{"compound": "solid Pb(C9H10NS2)2 (C9H10NS2 has SMILES CN(Cc1ccccc1)C(=S)[S-])", "system": "P2/c molecular crystal with 2 formula units in the primitive unit cell", "method": "rev-vdW-DF2", "remark": "this method missed its lab check on differences between like compounds; this functional's sublimation energies depend on the pseudopotentials", "Δ_subH at 298 K [kJ mol⁻¹]": 203.2}